Simulation summary

Crystal	System	Functional	Remark	Minimum energy thermochemically required for the reaction at 0 K [eV]
the gas-phase ion-pair formation e⁻ + InMe2(NHMe) → InMe2⁻ + NHMe⁺ (rearranged) + e⁻	-	B2GP-PLYP-D3(BJ)//ωB97X-D3(BJ)	not checked against measurements	7.66
the gas-phase ion-pair formation e⁻ + SiH3(OH) → SiH3⁺ + OH⁻ + e⁻	-	r²SCAN-D4//ωB97X-D3(BJ)	not checked against measurements	11.71
gas-phase ion-pair formation e⁻ + CpH → Cp⁺ + H⁻ + e⁻	parent molecule: cyclopentadiene	CCSD(T)//ωB97X-D3(BJ)	not checked against measurements	11.16
gas-phase dissociative ionization e⁻ + InCl2(dmp) → InCl2⁺ + dmp + 2 e⁻	dmp: 3-dimethylaminopropyl	PBE0-D3(BJ)//ωB97X-D3(BJ)	not checked against measurements	11.53
the gas-phase dissociative ionization e⁻ + ZrCl(OMe)2 → ZrCl(OMe) + OCH3⁺ (rearranged) + 2 e⁻	-	CCSD(T)//ωB97X-D3(BJ)	not checked against measurements; a ground state's spin is unsure	12.50
dissociative electron ionisation of an isolated ScFCl2 molecule giving neutral ScCl2, F⁺ and 2 outgoing electrons	-	B2GP-PLYP-D3(BJ)//ωB97X-D3(BJ)	not checked against measurements	24.25
gas-phase dissociative electron attachment e⁻ + InMe2(iPr) → InMe2 + iPr⁻	-	CCSD(T)//ωB97X-D3(BJ)	not checked against measurements	2.58
the gas-phase dissociative electron attachment e⁻ + RuCpCl(CO)2 → RuCl(CO)2 + Cp⁻	-	r²SCAN-D4//ωB97X-D3(BJ)	not checked against measurements	1.54